r²SCAN run on ZrIr in P21/m, neutral Zr-on-Ir antisite (14-fold site), 32-atom cell, Ir-rich finished: defect formation energy = 4.69 eV
PET-MAD-S 1.6 (machine-learned potential) run on In₂Ga₅P₂As₅ in Cm, neutral indium vacancy defect (VIn) (next to 1 As and 3 P), vs. pure elements, 42 atoms/cell finished: defect formation energy = 3.91 eV
HSE run on La₂PbSnO₆ in R3, neutral lead vacancy defect (VPb), vs. pure elements, 40 atoms/cell (remark: doubtful: it includes the strain energy of another functional's geometry) finished: defect formation energy = 2.35 eV
HSE run on TiCuAl in P6̄m2, neutral antisite copper on the aluminum sublattice (CuAl), vs. pure elements, 36 atoms/cell (remark: doubtful: it includes the strain energy of another functional's geometry) finished: defect formation energy = 1.41 eV
PET-OMAD-S (machine-learned potential) run on TiNb₂Ge₆ in C222, neutral germanium vacancy defect (VGe) (next to 5 Ge, 2 Nb and 3 Ti), vs. pure elements, 36 atoms/cell finished: defect formation energy = 1.61 eV
BEEF-vdW run on Pd₂SeS₃ in Pc, neutral selenium vacancy defect (VSe), vs. pure elements, 24 atoms/cell (remark: doubtful: it includes the strain energy of another functional's geometry) finished: defect formation energy = 1.43 eV
HSE run on TlCdSbCl₆ in P312, neutral chlorine vacancy defect (VCl), vs. pure elements, 27 atoms/cell (remark: doubtful: it includes the strain energy of another functional's geometry) finished: defect formation energy = 2.42 eV
PET-OMAD-S (machine-learned potential) run on Ba₂GaBi₅ in I4mm, neutral barium vacancy defect (VBa), vs. pure elements, 32 atoms/cell finished: defect formation energy = 2.64 eV
PET-OMat-S (machine-learned potential) run on Ge₃Si₄ in I4̄m2, neutral germanium vacancy defect (VGe) (site 4 of 4), 28-atom host supercell, Ge-rich regime finished: defect formation energy = 3.16 eV
rev-vdW-DF2 run on HfPt₄Se₁₀ in P3̄m1, neutral selenium self-interstitial (Seᵢ), vs. pure elements, 45 atoms/cell (remark: doubtful: it includes the strain energy of another functional's geometry) finished: defect formation energy = 1.63 eV
DFT-LDA run on V₅Mo in P3̄m1, neutral antisite vanadium on the molybdenum sublattice, 36-atom host supercell, V-rich regime (remark: doubtful: it includes the strain energy of another functional's geometry) finished: defect formation energy = 0.23 eV
HSE run on HfSe in P63/mmc, neutral Se vacancy, 36-atom cell, Se-rich (remark: doubtful: it includes the strain energy of another functional's geometry) finished: defect formation energy = 4.02 eV
r2SCAN+rVV10 run on NbMoSeTe₃ in P3m1, neutral fluorine in an interstitial position (Fᵢ), vs. pure elements, 24 atoms/cell finished: defect formation energy = -2.49 eV
GGA-PBEsol run on MgAgZn₂ in I4̄m2, neutral antisite zinc on the silver sublattice (ZnAg), vs. pure elements, 32 atoms/cell finished: defect formation energy = 0.36 eV
optB88-vdW run on BaCu3S3 in R-3, neutral S vacancy, 28-atom cell, from the pure elements (remark: doubtful: it includes the strain energy of another functional's geometry) finished: defect formation energy = 2.06 eV
r²SCAN run on CrIr₂Rh in I4̄m2, neutral rhodium vacancy defect (VRh), vs. pure elements, 32 atoms/cell finished: defect formation energy = 2.47 eV